Computed values

With a mean-field microkinetic model on RPBE//rev-vdW-DF2 (worse than guessing on published processes), we obtain for thermal ALD of HfSi onto the Si-terminated HfSi(210) substrate (b < c < a axis convention) with a HfF₄ → SiHCl₃ → H₂ cycle (doses: 10 Pa for 2 s then 100 Pa for 10 s then 100 Pa for 10 s, with 5 s purges) (remark: this model missed its lab check; some by-products' volatility is assumed; no growth of HfSi; that may be false, as this functional puts deposition too far uphill; the amount may depend on the film's assumed reach) a net growth per cycle (GPC) of Hf at 300 °C of 0.00 atoms/nm² and a net growth per cycle (GPC) of Si at 300 °C of 0.00 atoms/nm².